DFT results

Calculations on a neutral Si vacancy (site 2 of 5) in Si5C3 (Pm) (32-atom cell) with GFN1-xTB (tight binding) yield an electronic density of states near the Fermi level (within about 0.4 eV) of 0.244 states/eV per atom. Calculations on BiSb3STe5 (No. 8) with PBE+D3(BJ) yield a calculated widest band gap in the vicinity of the Fermi level of 0.239 eV and a calculated gap between the highest occupied and lowest unoccupied levels of 0.239 eV. Calculations on a slab model of the (11-20) surface of PdAu (about 8 Å thick, with Cu for the outermost Au) with PBEsol yield a work function of 4.83 eV. With PBE, we obtain for BaSrTi2O6 (No. 107) an enthalpy of formation of -3.14 eV/atom. With PBE+D3(BJ), we obtain for GaBNAs (P-6m2) a mean atomic volume of 15.9 Å³/atom. With PBE, we obtain for the (010) facet of PtPdSi2 (No. 26) (6.1 Å film) a work function of 4.89 eV. Calculations on Si substituting for P (site 2 of 4) in B2Al3P4As (R3m) (1 in 16) with HSE06 yield a calculated widest band gap in the vicinity of the Fermi level of 0.870 eV and a calculated gap between the highest occupied and lowest unoccupied levels of 0.000 eV. Calculations on the (110) facet of ordered Si0.5Ge0.5 (No. 15) (9.9 Å film, hydrogen-capped) with AM05 yield a calculated bandgap of 1.39 eV. As measured, Si0.5Ge0.5 (alloy, amorphous) has an optical gap of 1.43 eV (film, hydrogenated a-Si,Ge:H, about 50 at.% Ge, magnetron sputtered, Tauc plot).